Calculated properties

Task: estimate the r2SCAN-L result for Si(C)⁰ (next to 1 C) in GeSi8C3 in Pmm2 (24-atom cell).
Answer: density of states within about 0.4 eV of the Fermi level 0.075 states/eV per atom

Task: estimate the OFR2 result for Zr2Rh12AlGa in I4/mmm.
Answer: density of states within about 0.4 eV of the Fermi level 0.866 states/eV per atom

Task: estimate the r2SCAN+SOC result for Vac(Ag)⁰ in Sc4RuAg in P4/mmm (24-atom cell).
Answer: density of states within about 0.4 eV of the Fermi level 1.080 states/eV per atom

Task: estimate the r2SCAN result for Y(Ba) in Ba2ZnAl7 in P-4m2 (1 in 8).
Answer: density of states within about 0.4 eV of the Fermi level 0.258 states/eV per atom